First-principles data

When the ligand transfer F* + GaCl3 → Cl* + GaFCl2, which hands Cl to a top Si atom (originally bonded to 3 O and 1 F) on α-cristobalite SiO2(101) with 4.9 F per nm² (1.63 nm² cell) is calculated with HSE06-D3(BJ)//r²SCAN+rVV10 (remark: r2SCAN+rVV10 missed its lab check on barriers; a higher saddle may lie on the way), the barrier height measured from the adsorbed state is 1.26 eV, the energy of the TS referenced to the separated reactants is 0.72 eV, the reverse barrier height referenced to the adsorbed products is 0.50 eV and the max_(i<j) (Ej − Ei) along the reaction path, including desorption is 1.38 eV.
When the reaction SiH2Cl2(g) → SiHCl2* + H* (dissociative adsorption; SiHCl2 goes to the Ge atom and H to the Ga atom) at the two atoms of one dimer (bare Ge and bare Ga) on clean Ge(001) 2×1 (slab model with a 2.56 nm² lateral cell) is calculated with RPBE//r²SCAN+rVV10 (remark: r2SCAN+rVV10 missed its lab check on barriers; a lower path may exist), the ΔE‡ (from the adsorbed state) is 0.52 eV, the apparent barrier referenced to separated reactants is 0.85 eV, the ΔE‡_rev is 1.16 eV and the overall activation energy, largest rise from any state to a later one is 0.85 eV.
When the reaction WF5* → WF4* + F* (further dissociation; following WF6 → WF5* + F*; the grafted W is bonded to two O of the surface) on bare m-HfO₂(1̄11) (slab model with a 1.31 nm² lateral cell) is calculated with RPBE//r²SCAN+rVV10 (remark: not checked against measurements; the saddle may be that of another motion), the reaction barrier is -0.16 eV, the ΔE‡_rev is 1.04 eV and the overall activation energy, largest rise from any state to a later one is 0.00 eV.
When the ligand transfer F* + BFCl2 → Cl* + BF2Cl, which hands Cl to a top Zn atom (originally bonded to 4 F and 1 O) on fluorinated wurtzite ZnO(101̄0) with 11.9 F/nm² (periodic surface cell, 1.34 nm² in area) is calculated with r²SCAN+rVV10 (remark: this method missed its lab check on barriers; a barrierless path may exist; the surface is metastable, as it has a lower form), the barrier height measured from the adsorbed state is 0.09 eV, the energy of the TS referenced to the separated reactants is -1.09 eV, the reverse barrier height referenced to the adsorbed products is 1.17 eV and the max_(i<j) (Ej − Ei) along the reaction path, including desorption is 1.08 eV.
When the etch step Cl2(g) → Cl (on a further H) + Cl (on the site's own Ge and its neighbour Ge), with the surface's Ge-Ge (the named bond) and Ge-Ge and Ge-H parted, which frees HCl (the first reaction of Cl2 near the Ge-Ge back bond of (*Ge)(*GeH)GeCl2; once the site has reacted with 1 HCl) on (110) surface of germanium with one H atop every top-layer Ge atom (periodic surface cell, 1.36 nm² in area) is calculated with RPBE//r²SCAN+rVV10 (remark: r2SCAN+rVV10 missed its lab check on barriers; a lower path may exist; another bond may react more easily), the barrier height measured from the adsorbed state is 0.38 eV, the energy of the TS referenced to the separated reactants is 0.46 eV, the activation barrier in the reverse direction is 1.94 eV and the overall energy barrier (largest energy rise from any state to any later state) is 0.46 eV.
When the reaction O-H* + O-Mg(OH)* → (O)2Mg* + H2O (condensation; following O-H* + MgCp2 → O-Mg(C5H5)* + CpH and then O-Mg(C5H5)* + H2O → O-Mg(OH)* + CpH; the grafted Mg is bonded to one O and two OH of the surface) on α-Al₂O₃(0001) bearing 15.3 bridging OH per nm² (hydroxylated) (simulation box cross-sectional area: 1.37 nm2) is calculated with HSE06-D3(BJ)//r²SCAN+rVV10 (remark: not checked against measurements), the energy barrier is 0.30 eV, the reverse activation barrier Ea,r with respect to the adsorbed products is 0.02 eV and the effective activation barrier E_eff (maximum height of any state above any preceding state, desorption included) is 1.30 eV.
When the etch step *OH + *OH → *O + H2O(g) (H2O forming from OH and a neighbouring OH; once the site has reacted with 2 HCl) on clean (110) facet of rutile-structured TiO₂ (periodic surface cell, 1.15 nm² in area) is calculated with HSE06-D3(BJ)//r²SCAN+rVV10 (remark: not checked against measurements; sensitive to the slab's thickness; the initial surface may have a lower form), the activation energy Ea is 1.54 eV and the reverse barrier height referenced to the adsorbed products is 0.97 eV.
When the etch step (*N)SiF3 + HF(g) → *NH + SiF4(g) (HF breaking the last Si-N back bond, with a neighbouring group of the surface as the proton's relay; once the site has reacted with 2 HF) on β-Si₃N₄(0001) surface with 6.0 OH groups and 6.0 NH groups per nm² (simulation box with 1.50 nm² in-plane area) is calculated with HSE06-D3(BJ)//r²SCAN+rVV10 (remark: r2SCAN+rVV10 missed its lab check on barriers; a lower path may exist; the surface is metastable, as it has a lower form), the barrier height ΔE‡ above the adsorbed pre-reaction complex is 2.10 eV, the ΔE‡ measured from the separated reactants is 1.52 eV and the reverse activation barrier with respect to the adsorbed final state is 2.38 eV.